Computed values

| formula | symmetry | theory | formation energy [eV/atom] |
|---|---|---|---|
| infinite-layer CaCuO2 | - | vdW-DF-cx | -2.08 |
| MgZn2S2Se | #44 | PET-MAD-S 1.6 (machine-learned potential) | -1.16 |